Calculated properties

formula; system; theory; remark; quadrupole coupling C_Q of ⁶⁷Zn [MHz]
amorphous oxide with a metal composition of In:Ga:Zn = 1:3:6; "Zn atom (bonded to 4 O; 3.46 Å from the defect) at interstitial H (charge -1; as a hydroxyl; nearest metals Zn at 2.4 Å, Ga at 2.4 Å, Zn at 2.6 Å, Ga at 2.9 Å and Zn at 3.2 Å)"; LAK on r2SCAN geometries; "such values missed their lab check; a learned potential made the glass; it may ionize in a larger cell; metals trap two of the electrons, and in HSE06 such forms are almost never as stable as charge +1"; 14.6